* tetragonal SiO2 (silicon(IV) oxide) (I4_1/amd): PBEsol ΔE relative to P3221 125.1 meV per atom